Simulation summary

bare (0001) face of cobalt, MoO2Cl2 adsorbed on a full inhibitor layer of butanethiol (bound by BuSH → C4H9S* + ½ H2; 6.1 per nm²), surface cell area 1.47 nm²
functional: rev-vdW-DF2//r²SCAN+rVV10
remark: not checked against measurements
molecular E_ads, negative for exothermic adsorption: -0.45 eV

bare (110) face of molybdenum, reaction HfCl4 → HfCl3* + Cl* at a full inhibitor layer of bis(dimethylamino)dimethylsilane (bound by SiMe2(NMe2)2 → SiC6H17N2* + ½ H2; 2.0 per nm²), surface cell area 1.54 nm²
functional: optB88-vdW//r²SCAN+rVV10
remark: not checked against measurements; the inhibitors move aside, over an unknown barrier; the top may be a constrained point on the way into the layer
transition-state level, with the zero of energy at the separated reactants: -0.01 eV
change in transition-state energy on inhibition, inhibited minus uninhibited, most favourable site on each surface: 2.75 eV

amorphous In-Zn mixed oxide with a molar In-to-Zn ratio of 1:3, H atom (of a hydroxyl; nearest O at 1.026 and 1.51 Å; its O has Zn at 1.98 Å (which has 4 O), Zn at 2.09 Å (4 O), Zn at 2.13 Å (5 O)) at interstitial H (charge +1; as a hydroxyl; nearest metals Zn at 2.3 Å, Zn at 2.3 Å, Zn at 2.5 Å, Zn at 2.5 Å and In at 2.6 Å)
functional: HSE06 on r²SCAN geometries
remark: such values missed their lab check, which had only other elements; a learned potential made the glass
electric quadrupole coupling constant C_Q of the ²H nucleus: 0.136 MHz
asymmetry ηQ of the quadrupole coupling tensor: 0.07

ferroelectric LiTaO3 in R3c, #161, Mo at an interstitial site
functional: r²SCAN with HSE06 band edges
remark: a lower state may be missing; less sure for a partly filled d or f shell; the host's gap is unsure; the guest may have taken a host atom's site
E(3+/2+) - E_VBM: 4.11 eV
E_CBM - E(3+/2+): 1.33 eV
E(2+/0) - E_VBM: 4.44 eV
E_CBM - E(2+/0): 1.00 eV

C2H4/β-Si3N4(0001) with 6.0 NH2 and 6.0 NH per nm², undissociated, 0.67 molecules/nm²
functional: RPBE-D3//r²SCAN+rVV10
remark: not checked against measurements
adsorption energy (negative if bound): -0.24 eV

gaseous V(NEtMe), name: (ethylmethylamido)vanadium
functional: B2GP-PLYP-D3(BJ)//ωB97X-D3(BJ)
remark: not checked against measurements
VIE: 6.01 eV
adiabatic IE with rearrangement upon ionization: 5.74 eV
vertical electron affinity (VEA): 0.45 eV
adiabatic electron affinity (EA_a): 0.57 eV
vertical detachment energy of the anion: 0.61 eV

electron-induced ion-pair dissociation of gaseous SiCl2(OH2) into H2O⁺ and SiCl2⁻
functional: B2GP-PLYP-D3(BJ)//ωB97X-D3(BJ)
remark: not checked against measurements
0 K thermochemical limit for the reaction: 11.73 eV

bare (111) face of copper, reaction CoCp2 → CoC5H5* + C5H5* (CoCp2 = bis(cyclopentadienyl)cobalt), surface cell area 0.88 nm²
functional: r²SCAN+rVV10
dTS(Co–C) of the bond cleaved in the reaction: 2.36 Å
lower limit of the transition-state imaginary frequency: 72 cm^-1